formula	symmetry	case	method	remark	result
TaP	I41md	free-standing 0.57 nm thick (001) film, 4 atomic layers, unlike faces with the top one Ta-terminated, with 9 F atoms/nm² adsorbed in an ordered layer on the top face	PBEsol on rescaled r2SCAN geometries	-	Fermi-level DOS normalized per conductor atom 0.555 states/(eV atom)
ruthenium aluminide (RuAl)	Pm3̄m	random substitution of aluminum by niobium, defect-to-lattice-site ratio 6.1:100, corresponding to 12% of the aluminum positions	LDA on PBEsol geometries	-	g(EF), electronic density of states per atom at the Fermi level 0.74 states/(eV atom)
HfAl₃	I4/mmm	freestanding 2.88 nm thick membrane with (001) surface orientation, made, D0_22, 13-layer slab with Al termination on both sides	PBEsol on rescaled r2SCAN geometries	-	g(EF), electronic density of states per atom at the Fermi level 0.347 states/(eV atom)
AlIr	Pm3̄m	random substitution of aluminum by titanium, defect-to-lattice-site ratio 11.8:100, corresponding to 24% of the aluminum positions	LDA on PBEsol geometries	a cell changed shape, which a film might not allow	g(EF), electronic density of states per atom at the Fermi level 0.27 states/(eV atom)
aluminum (Al)	Fm3̄m	random substitution of aluminum by molybdenum, c = 12.0/100 per lattice site	LDA on PBEsol geometries	-	g(EF), electronic density of states per atom at the Fermi level 0.44 states/(eV atom)
amorphous Ru35Ta65	-	melt-quenched	LDA on PBEsol geometries	a learned potential made the glass	total DOS per atom at the Fermi energy 0.84 states/(eV atom)
copper (Cu)	Fm3̄m	random substitution of copper by ruthenium, c = 5.8/100 per lattice site	r2SCAN on PBEsol geometries	-	g(EF), electronic density of states per atom at the Fermi level 0.36 states/(eV atom)
ruthenium (Ru)	P6₃/mmc	random substitution of ruthenium by tin, c = 6.2/100 per lattice site	r2SCAN on PBEsol geometries	-	g(EF), electronic density of states per atom at the Fermi level 0.79 states/(eV atom)
titanium disilicide (TiSi₂)	Fddd	random substitution of titanium by silver, defect-to-lattice-site ratio 11.9:100, corresponding to 36% of the titanium positions	PBEsol	-	g(EF), electronic density of states per atom at the Fermi level 0.38 states/(eV atom)
molybdenum (Mo)	Im3̄m	random substitution of molybdenum by chromium, defect-to-lattice-site ratio 6.0:100, initial spin moments aligned parallel	r2SCAN on PBEsol geometries	this functional tends to overestimate metals' moments	g(EF), electronic density of states per atom at the Fermi level 0.53 states/(eV atom)
Al₃Pd₂	P3̄m1	freestanding 0.84 nm thick membrane with (112̄0) surface orientation, made, number of atomic layers N = 4	RPBE on rescaled r2SCAN geometries	-	g(EF), electronic density of states per atom at the Fermi level 0.395 states/(eV atom)
NiSi	Pnma	randomly placed Zr atoms on Si sites, 3.1 per 100 lattice sites, or 6% of the Si sites	r2SCAN on PBEsol geometries	many defects may have changed form on relaxing	g(EF), electronic density of states per atom at the Fermi level 0.28 states/(eV atom)
Sc2Al	P63/mmc	randomly placed Al atoms on Sc sites, 5.9 per 100 lattice sites, or 9% of the Sc sites	LDA on PBEsol geometries	-	g(EF), electronic density of states per atom at the Fermi level 1.0 states/(eV atom)
Al₃Cu₂	P3̄m1	freestanding nanowire (growth direction [21̄1̄0], diameter 1.16 nm), 30-atom Al₁₈Cu₁₂ repeat unit	r²SCAN	magnetic here, unlike the bulk, perhaps spuriously; functionals differ widely on its moments; another spin state competes	g(EF), electronic density of states per atom at the Fermi level 0.325 states/(eV atom)
nickel monoaluminide (NiAl)	Pm3̄m	random substitution of aluminum by zirconium, defect-to-lattice-site ratio 6.1:100, corresponding to 12% of the aluminum positions	PBEsol	-	g(EF), electronic density of states per atom at the Fermi level 0.43 states/(eV atom)
iridium (Ir)	Fm3̄m	random substitution of iridium by copper, c = 12.0/100 per lattice site	LDA on PBEsol geometries	-	g(EF), electronic density of states per atom at the Fermi level 0.95 states/(eV atom)
titanium monosilicide (TiSi)	Pnma	freestanding nanowire (growth direction [010], diameter 1.36 nm), 36-atom Ti₁₈Si₁₈ repeat unit	PBEsol on rescaled r2SCAN geometries	functionals differ widely on its moments	g(EF), electronic density of states per atom at the Fermi level 0.702 states/(eV atom)
osmium (Os)	P6₃/mmc	freestanding 0.65 nm thick membrane with (0001) surface orientation, made, 3-atomic-layer slab, ordered F adsorption on the top side at a coverage of 7.7 × 10¹⁴ atoms/cm²	PBEsol + non-self-consistent spin-orbit coupling on rescaled r2SCAN geometries	-	Fermi-level DOS normalized per conductor atom 0.565 states/(eV atom)
OsAl	Pm-3m	free-standing 0.42 nm thick (110) film, 2 atomic layers	r²SCAN	-	g(EF), electronic density of states per atom at the Fermi level 1.05 states/(eV atom)
scandium trialuminide (Al₃Sc)	Pm3̄m	random substitution of aluminum by antimony, defect-to-lattice-site ratio 12.0:100, corresponding to 16% of the aluminum positions	LDA on PBEsol geometries	-	g(EF), electronic density of states per atom at the Fermi level 0.43 states/(eV atom)
osmium monosilicide (OsSi)	Pm3̄m	freestanding 2.29 nm thick membrane with (110) surface orientation, made, number of atomic layers N = 11	RPBE on rescaled r2SCAN geometries	-	g(EF), electronic density of states per atom at the Fermi level 0.307 states/(eV atom)
niobium phosphide (NbP)	I4₁md	freestanding 1.09 nm thick membrane with (112) surface orientation, made, asymmetric slab of 10 atomic layers, ordered N adlayer (3.4 atoms/nm²) on the Nb-terminated top surface	PBEsol on rescaled r2SCAN geometries	functionals differ widely on its moments	Fermi-level DOS normalized per conductor atom 0.401 states/(eV atom)
Ru₆₀Al₁₅C₂₅ as a non-crystalline solid	-	quenched from the melt	PBEsol	some light atoms bonded to each other; not fully relaxed; a learned potential made the glass	total DOS per atom at the Fermi energy 0.70 states/(eV atom)
AlSc	Pm3̄m	freestanding nanowire (growth direction [100], diameter 1.52 nm), 32-atom Al₁₆Sc₁₆ repeat unit	PBEsol on rescaled r2SCAN geometries	-	g(EF), electronic density of states per atom at the Fermi level 0.662 states/(eV atom)